DFT results

At the B1WC level, SnHgSe2 in I-42d shows a calculated direct gap E_g,dir of 1.598 eV.
At the r2SCAN level, La4NbAs2Te in P2/m shows a θ_D from elastic constants of 215.8 K.
According to r2SCAN, TaFe2Al in P4/mmm (fixed VFe2Al cell) has an average nearest-neighbor distance of 2.445 Å and an avg. NN distance at the Ta site (8 neighbors) of 2.479 Å.
At the HSE06 level, Nb2BiS6 in C2/m ((001) in-plane biaxial strain of -1.5%) shows an average DOS within approximately ±0.2 eV of the Fermi level of 0.103 states/eV per atom.
According to PBEsol+D3, carbon ditelluride (CTe2) in P42/mnm (remark: doubtful) has a m_e* of 0.48 m_e.
According to rVV10, BaCaRuBO6 in F-43m (remark: not the ground state) has a magnetic moment per atom of 0.25 μ_B/atom.
According to MACE-MPA-0+D3(BJ) (machine-learned potential), 4H-SnS2 in P63mc (+2% uniaxial strain along [11-20]) has an E_strain of 3.291 meV atom⁻¹ and a uniaxial stress (tension positive) of 2.337 GPa.
At the SOGGA level, Ba2LuRuO6 in Fm-3m (initially R-3) (remark: not the ground state) shows a formation energy from the elements of -2.53 eV per atom.
According to PET-OMAD-S (machine-learned potential), TlCdSbBr6 in P312 has a formation energy from the elements of -0.85 eV per atom.
At the HISS level, Rh2RuAl4 in R3m (biaxially strained by +2% in the (0001) plane, cell otherwise fixed) shows an E_strain of 11.94 meV atom⁻¹ and an avg. in-plane stress (+ = tension) of 6.252 GPa.
At the MN15 level, SrAg2SnS3Se in P21 (remark: doubtful: it includes the strain energy of another functional's geometry) shows an energy difference ΔE with respect to the P1 ordered configuration of -0.714 meV atom⁻¹.
According to rVV10+U, LaMnSbO6 in P312 has a B_0 of 134 GPa.
At the revTPSS level, TaRhAu in I4mm (remark: doubtful: it includes the strain energy of another functional's geometry) shows a formation energy from the elements of -0.34 eV per atom.
According to PBEsol+SOC, Cr4ZrSe8 in P-3m1 has a magnetic moment per atom of 0.83 μ_B/atom.
At the HSE06+D3 level, C3H3N7O3 in P-1 ((100) in-plane biaxial strain of +1.6%) shows a m_e* of 8.03 m_e.
At the PBEsol+DMFT level, copper(I) tetracyanoborate (CuBC4N4) in P-43m shows a maximum long-time d-shell magnetic moment in the paramagnetic phase of 0.000 μ_B and a largest instantaneous d-electron local moment of 0.322 μ_B.